| Crystal | System | Theory | Remark | Result |
|---|---|---|---|---|
| a (111) superlattice of perovskite SrTiO3 and LaScO3 | 2 and 2 cation planes in turn, stress-free, space group P1 | r2SCAN+rVV10 | not checked against measurements | average bond length dav of Sc 2.075 Å; smallest nearest-neighbor distance around Sc 2.035 Å; ECoN(Sc) 6; Δr_max(Sc) from the ideal site 0.04 Å; Δr_max(O) from the ideal site 0.54 Å |
| α-PbO2-type TiO2 with 2 Sc for Ti and 2 Sb for Ti in 8 formula units | lowest arrangement found, stress-free, space group C2/c | r2SCAN+rVV10 | not checked against measurements; the α-PbO2-type cell is partly reconstructed; the α-PbO2-type cell's phonons weren't tested | average bond length dav of Sc 2.140 Å; ECoN(Sc) 5.8; average bond length dav of Ti 1.942 Å; ECoN(Ti) 5.7; average bond length dav of Sb 1.981 Å; ECoN(Sb) 6 |